Calculations on AlPS$_4$ (#82) with DFT-r2SCAN yield a ρ of 2.26 g/cc, an energy above the convex hull of competing phases of 15 meV/atom and an E$_{coh}$ per atom of 3.82 eV per atom.

With DFT-r2SCAN, we obtain for VMo2Si2 (P4/mbm) a mean atomic volume of 14.0 Å³ per atom.

Calculations on MoHf$_3$N$_6$ (#146) with DFT-r2SCAN yield a magnetic moment per atom of 0.00 Bohr magnetons per atom.

With DFT-r2SCAN, we obtain for CoMnGe$_2$ (#194) an E$_{form}$ of 0.04 eV per atom.

With r2SCAN+U, we obtain for Ir$_2$CoNiO$_6$ (#47) (remark: the magnetic order is undecided) a magnetic moment per atom of 0.10 Bohr magnetons per atom.

Calculations on V$_2$CoO$_4$ (#141) (j: 0.3, double counting: following, bands: pbesol, kelvin: 600) with PBEsol+DMFT at 600 K with J = 0.3 eV yield a magnetic-ion contribution to the states at the poorer edge of the DMFT gap (0 if there is no gap or a wide band sets it) of 0.00 %.

With r2SCAN+rVV10, we obtain for AgGeSiTe$_4$ (#12) a mean atomic volume of 31.0 Å³ per atom.

With DFT-r2SCAN, we obtain for ZrZn$_2$GeN$_4$ (#164) a magnetic moment per atom of 0.00 Bohr magnetons per atom.

With DFT-r2SCAN, we obtain for Fe$_4$BaO$_7$ (#59) a bulk modulus B of 104 GPa.

Calculations on Bi$_4$Zn$_3$Ba$_3$ (#62) with DFT-r2SCAN yield a mean atomic volume of 33.0 Å³ per atom.

Calculations on Ru$_2$Mn$_3$Ba$_5$O$_{15}$ (#166) with r2SCAN+U yield an E$_{form}$ of -2.38 eV per atom.

With r2SCAN+U, we obtain for RuInNiLaO$_6$ (#13) a highest magnetic moment on any atom of 1.67 μ_B, a spontaneous magnetization of 0.00 T and a magnetic energy difference ΔE = E$_{other}$ − E$_{FM}$ (lowest-energy other order) of -27 meV per magnetic atom.

Calculations on YLa$_2$B$_3$N$_6$ (#2) with r2SCAN+rVV10 yield a magnetic moment per atom of 0.00 Bohr magnetons per atom.

Calculations on the (10$\bar{1}$0) face of NiTh$_2$P$_2$ (#194) (treated as non-magnetic) with DFT-r2SCAN yield an E$_{surf}$ of 1.55 J/m².

With r2SCAN+rVV10, we obtain for BiGa$_5$P$_4$ (#82) a mean atomic volume of 21.9 Å³ per atom.

Calculations on CuSiO$_3$ (#51) with r2SCAN+U yield an E$_{form}$ of -2.15 eV per atom.